Calculated properties

formula & space group & method & remark & top optical phonon [cm-1] \\
\hline
Co4PtNi & Pmm2 & SevenNet-0 (machine-learned potential) & without LO-TO splitting & 242 \\
Hf$_{3}$Pt & Cmcm, orthorhombic & PBEsol & without LO-TO splitting & 164 \\